DFT results

* amorphous InGaZnO4 (cooled at 270 K/ps), O atom (bonded to 3 In and 1 Zn at 2.05 to 2.24 Å), defect-free, quenched sample 8: r2SCAN meta-GGA (remark: such values missed their lab check; a learned potential made the glass; the sign means little, as η is near 1) ¹⁷O quadrupole coupling C_Q (eQV_zz/h) -2.42 MHz, asymmetry parameter of the nuclear quadrupole interaction 0.98